DFT results

Hf2CSb (R-3m), P substituting for C, 1 in 7 by GGA-PBEsol => density of states within about 0.4 eV of the Fermi level 0.551 states/eV per atom
FeCo9 (P-6m2) by TM => density of states within about 0.4 eV of the Fermi level 0.958 states/eV per atom, spin polarisation near the Fermi level -56.72 %, largest spin moment on one atom 2.351 μB
Cu₄Ba₃P₄ (P3̄m1), neutral vacancy on the P sublattice (VP) (4-fold site), 33-atom supercell by r²SCAN => density of states within about 0.4 eV of the Fermi level 0.282 states/eV per atom
Al₈Cu₂MoW (P312), neutral vacancy on the Cu sublattice (VCu) (next to 9 Al and 3 Mo), 36-atom supercell by HSE => density of states within about 0.4 eV of the Fermi level 0.447 states/eV per atom
Ti5Pt3 (Cmmm) by mBEEF => density of states within about 0.4 eV of the Fermi level 1.145 states/eV per atom
Ge₃Si₈C (Cm) by HSEsol+SOC => density of states within about 0.4 eV of the Fermi level 0.034 states/eV per atom
Cu₅Ag (Cmmm), Mn replacing Cu (MnCu) (site 2 of 3), 1 in every 30 substituted by GGA-PBEsol => density of states within about 0.4 eV of the Fermi level 0.326 states/eV per atom, spin polarisation near the Fermi level -9.71 %, net spin moment of the cell 4.229 μB, largest spin moment on one atom 3.674 μB
In₃N₂P (Cmc2₁), Ti replacing In (TiIn) (site 3 of 3), 1 in every 12 substituted by HSE => density of states within about 0.4 eV of the Fermi level 0.054 states/eV per atom, spin polarisation near the Fermi level 57.77 %, net spin moment of the cell 0.991 μB, largest spin moment on one atom 0.679 μB
Sc₄SSe₅ (C2/m), neutral S antisite on the Se site (SSe) (site 1 of 3), 30-atom supercell by DFT-LDA => density of states within about 0.4 eV of the Fermi level 0.187 states/eV per atom
Zn₃AuRh₂Y₃ (P31m) by DFT-LDA => density of states within about 0.4 eV of the Fermi level 0.580 states/eV per atom
V₂Ta₂N₃ (Fmmm) by GGA-PBEsol => density of states within about 0.4 eV of the Fermi level 0.592 states/eV per atom, energy of mixing from V4N3 and Ta4N3 in the I4/mmm structure 39.34 meV/atom
Ga₆HgAg₃Ba₂ (P6̄m2) by r2SCAN-L => density of states within about 0.4 eV of the Fermi level 0.362 states/eV per atom
Sn₂NbTaS₄Se₄ (P1̄) by rVV10 => density of states within about 0.4 eV of the Fermi level 0.377 states/eV per atom, shear modulus (Hill average) 21.09 GPa, Young's modulus (Hill average) 53.08 GPa, highest zone-centre vibration of the computed cell 306.9 cm⁻¹, Poisson's ratio (Hill average) 0.258
Zn₈Pt (I4/mmm) by HSE => density of states within about 0.4 eV of the Fermi level 0.226 states/eV per atom
CoIr₂Sc₃ (P3̄m1) by SOGGA => density of states within about 0.4 eV of the Fermi level 0.391 states/eV per atom, largest spin moment on one atom 0.000 μB
Rh₂Mo (P2₁/m) by HSE => density of states within about 0.4 eV of the Fermi level 0.566 states/eV per atom
AlMn₂ (I4/mmm), Re replacing Mn (ReMn), 1 in every 18 substituted by optB88-vdW => density of states within about 0.4 eV of the Fermi level 0.818 states/eV per atom
InNiSn (F-43m), neutral Sn-on-In antisite, 24-atom cell by WC => density of states within about 0.4 eV of the Fermi level 0.390 states/eV per atom
Co₄ScMgB₄ (P4/mmm), neutral Co antisite on the B site (CoB) (site 2 of 2), 40-atom supercell by GGA-PBEsol => density of states within about 0.4 eV of the Fermi level 0.528 states/eV per atom
NiTi₂ (Fd3̄m), Bi replacing Ti (BiTi) (14-fold site), 1 in every 16 substituted by optPBE-vdW => density of states within about 0.4 eV of the Fermi level 1.418 states/eV per atom
NbNi9Si2 (P4/mmm), Sb substituting for Si, 1 in 8 by BLYP => density of states within about 0.4 eV of the Fermi level 0.559 states/eV per atom
Ir₃Ba₂O₉ (I23), Ru replacing Ir (RuIr), 1 in every 6 substituted by HSE03 => density of states within about 0.4 eV of the Fermi level 0.316 states/eV per atom
Ag₄Y₃Mg (P4/mmm), Cu replacing Ag (CuAg), 1 in every 16 substituted by DFT-LDA => density of states within about 0.4 eV of the Fermi level 0.759 states/eV per atom
InPtSr (P31m), Cd replacing In (CdIn), 1 in every 9 substituted by r2SCAN+SOC => density of states within about 0.4 eV of the Fermi level 0.476 states/eV per atom
tetragonal nickel(II) chromite, In replacing Ni (InNi), 1 in every 4 substituted by GGA-PBEsol (remark: doubtful: the cells may be in different spin or electronic states, so their differences needn't come from the stated change) => density of states within about 0.4 eV of the Fermi level 0.530 states/eV per atom, spin polarisation near the Fermi level 8.92 %, net spin moment of the cell 23.77 μB, largest spin moment on one atom 2.482 μB
Ga₃Mn₈Ge (Amm2) by r²SCAN (remark: doubtful: the average over energy may be far from the value at the Fermi level itself, and can even change the other way) => density of states within about 0.4 eV of the Fermi level 0.661 states/eV per atom
IrZr₃ (I4̄2m) by GGA-PBEsol => density of states within about 0.4 eV of the Fermi level 1.126 states/eV per atom
Sc₂C (discandium carbide) (P3̄m1), O replacing C (OC), 1 in every 9 substituted by HISS => density of states within about 0.4 eV of the Fermi level 0.560 states/eV per atom
Pd₃CaSr₂Sb₄ (C222), In replacing Pd (InPd) (8-fold site), 1 in every 9 substituted by r²SCAN => density of states within about 0.4 eV of the Fermi level 0.360 states/eV per atom
In₃HfSc₂ (P4/mmm), neutral vacancy on the Sc sublattice (VSc), 24-atom supercell by r2SCAN+SOC => density of states within about 0.4 eV of the Fermi level 0.687 states/eV per atom
ZrB₂ (zirconium boride) (P3̄m1), Pd replacing Zr (PdZr), 1 in every 18 substituted by HSE => density of states within about 0.4 eV of the Fermi level 0.132 states/eV per atom
Al₉CoMo₂ (P1), neutral vacancy on the Al sublattice (VAl) (site 2 of 5), 36-atom supercell by AM05 => density of states within about 0.4 eV of the Fermi level 0.537 states/eV per atom